Calculated properties

Compound & Space group & Case & Method & Minimum P-Ir distance [Å] & off-center displacement of P from the vacancy at the nearest ideal Si site [Å] \\
\hline
iridium monosilicide & Pnma & P trapped at a vacancy of Ir, 5-fold Ir-coordinated P, one Si atom transferred from the Si to the Ir sublattice & DFT (r2SCAN) & 2.30 & 0.37 \\